First-principles data

Within HSE06, SnGe₄Se₄Te(11-20) surface (space group R3m, #160) (t_film = 8.0 Å) is found to have an ionization energy of 5.20 eV.

Neutral Ge on the Ti site (Ge_Ti) (11-fold site) in Ti₅Ge₂Sb (space group I4/mcm, #140) (32-atom supercell, referenced to the pure elements) was studied in LDA (remark: doubtful: it includes the strain energy of another functional's geometry), where its formation enthalpy equals 1.53 eV.

Within SevenNet-0 (machine-learned potential), Cu₈Pd (space group I4/mmm, #139) is found to have a V/N of 12.2 Å³/atom.

Within HSE06, CdMgS₂(100) surface (space group Pna2₁, #33) (t_film = 10.6 Å) is found to have a computed band-gap energy of 3.31 eV.

Within HSE06, Ba8Pt3S (space group R-3m) is found to have a bulk modulus K of 15 GPa.

Within HSE06+D3(BJ), a neutral Zr vacancy defect (Vac_Zr) (site 2 of 3) in Zr₅P₂Se₄ (space group C2/m, #12) (33-atom supercell, referenced to the pure elements) (remark: doubtful: it includes the strain energy of another functional's geometry) is found to have a formation enthalpy of 3.10 eV.

A neutral Sc vacancy in Sc3NiGa3Si2 (space group P31m) (27-atom cell, from the pure elements) was studied in LDA (remark: doubtful: it includes the strain energy of another functional's geometry), where its formation enthalpy equals 3.13 eV.

Al₂Ga₂YLa(11-20) surface (space group P-3m1, #164) (t_film = 8.6 Å) was studied in GGA-PBEsol, where its surface energy equals 1.30 J/m^2.

Al₂B₃As₃Sb₂ (space group Imm2, #44) was studied in PET-MAD-S 1.6 (machine-learned potential), where its lowest optical phonon frequency at Γ (imaginary shown as negative) equals 61.00 1/cm.

Ga₂NiRhSr (space group I-4m2, #119) was studied in GGA-PBEsol, where its electronic DOS in a window of about ±0.4 eV centered on the Fermi energy equals 0.448 states/eV per atom.

Within r²SCAN+rVV10, VBaF₆ (space group R-3m, #166) (remark: doubtful: it includes the strain energy of another functional's geometry) is found to have a formation enthalpy of -3.67 eV per atom.

Within LDA, the (100) surface of Sr2NiO3Cl (space group P4/nmm) (3.8 Å film) is found to have a computed band-gap energy of 0.00 eV.

Sc6Ru5Sn (space group C2/m) was studied in GGA-PBEsol, where its electronic DOS in a window of about ±0.4 eV centered on the Fermi energy equals 0.439 states/eV per atom.

Within r²SCAN, Ga₂In₂Ba(100) surface (space group I4/mmm, #139) (t_film = 7.1 Å) is found to have an electronic DOS in a window of about ±0.2 eV centered on the Fermi energy of 0.626 states/eV per atom.

Mo₂TaTi (space group P4/mmm, #123) was studied in GGA-PBEsol, where its electronic DOS in a window of about ±0.4 eV centered on the Fermi energy equals 1.162 states/eV per atom.

Ge substituting for Zn in Cu2ZnSiSe4 (space group Pmn21) (1 in 4) was studied in GGA-PBEsol, where its substitution energy E_sub equals 1.53 eV.

Within r²SCAN, Nb-site W (W_Nb) in NbZr₃C₂N₂ (space group P-6m2, #187) (site fraction 1/4) is found to have an a-axis length of 3.183 Å, a lattice constant c of 10.92 Å, an average distance from the dopant site to its 6 nearest neighbors of 2.213 Å and a relative change in volume per atom of -0.765 %.

Within TM, Ca-site Sr (Sr_Ca) in InCu₄Ca (space group F-43m, #216) (site fraction 1/4) is found to have an electronic DOS in a window of about ±0.4 eV centered on the Fermi energy of 0.436 states/eV per atom.

Within BEEF-vdW, MgPtO3 (space group R3c) is found to have a computed band-gap energy of 1.34 eV.

Within r²SCAN+rVV10, FeMnTa₂(110) surface (space group Fm-3m, #225) (t_film = 6.4 Å) is found to have a computed band-gap energy of 0.00 eV.

Within PET-OMat-S+D3(BJ) (machine-learned potential), LaH₂Cl (space group R-3m, #166) is found to have a V/N of 16.8 Å³/atom.

Within r²SCAN+rVV10, a neutral Ni-on-Ga antisite in Zr2PdNiCu2Ga2 (space group P-4m2) (32-atom cell, from the pure elements) is found to have a formation enthalpy of 1.30 eV.

A (010)-oriented slab of InPt₅ (around 12 Å in thickness) was studied in GGA-PBEsol, where its workfunction equals 5.63 eV.

Pt₂Co₃Fe₃ (space group Fmmm, #69) was studied in PBEsol+DMFT, where its largest long-lived d-shell local moment in the paramagnetic state equals 2.266 μB and its largest instantaneous d-shell magnetic moment equals 2.630 μB.